- CuAu<sub>2</sub>Ti (space group P4/mmm): PBEsol+DMFT largest lasting moment of a d shell in the paramagnet 0.466 μB, largest instantaneous moment of a d shell 1.680 μB, mass enhancement of the quasiparticles 1.401
- Co<sub>21</sub>Mn<sub>2</sub>B<sub>6</sub> (space group Fm-3m), C dopant on a B site, substitution level 1/6: PBEsol+DMFT largest lasting moment of a d shell in the paramagnet 3.466 μB, largest instantaneous moment of a d shell 3.663 μB
- Fe<sub>4</sub>La<sub>2</sub>AsPN<sub>2</sub> (space group Amm2): PBEsol+DMFT largest lasting moment of a d shell in the paramagnet 1.812 μB, largest instantaneous moment of a d shell 2.396 μB, mass enhancement of the quasiparticles 3.633
- D022 Al<sub>3</sub>Nb, Cd dopant on a Nb site, 20% Cd substitution: PBEsol+DMFT largest lasting moment of a d shell in the paramagnet 0.047 μB, largest instantaneous moment of a d shell 1.733 μB